First-principles data

formula  symmetry  functional  remark  energy of mixing from Ru2Ni3Al5 and Ru2Ni3Si5 in the Cmmm structure [meV/atom]
Ru2Ni3Al2Si3  #38  GGA-PBEsol  doubtful: the cell and its end members may not have kept one structure  -60.37
Ru2Ni3Al3Si2  #38  revTPSS  doubtful: it includes the strain energy of another functional's geometry  -69.54